Simulation summary

compound  system  functional  remark  segregation energy from the same defect in bulk RuAl (negative if bound) [eV]
diffusion of the Al vacancy along the Σ5 (210)[001] symmetric tilt grain boundary in CsCl-type RuAl  -  PBEsol  not checked against measurements; not relaxed in its magnetic state  -1.19
diffusion of the Ru self-interstitial along the coincidence interface of RuAl(110) with Ta-terminated WC-type TaN(0001)  6:10 lattice match, 24.7° rotation, strains of 1.6% and -0.5% in TaN  RPBE  the same calculation in r2SCAN missed its lab check; an idealized interface  -1.54